DFT results

rhombohedral Li1 Ni8 O16 Zn7 in R-3m, No. 166
functional: r2SCAN+U
density: 6.63 g/cm³
energy above competing phases: 59 meV/atom
states at Fermi level: 0.29 per eV per atom